DFT results

CoPd5 (R32)
functional: DFT-PBEsol
magnetic moment per atom: 0.64 μB/atom

SrBi2SnO6 (R3), under biaxial strain of -1.6% in the (10-10) plane
functional: DFT (r2SCAN)
strain energy E_s: -3.623 meV per atom
avg. in-plane stress (+ = tension): 0.201 GPa

IrRhPt4Al8 (P2/m)
functional: hybrid DFT (HSE06)
theoretical VBM–CBM gap: 0.00 eV

BaPbHgO2Br2 (Cm)
functional: DFT (LDA)
m_e*: 0.70 m_e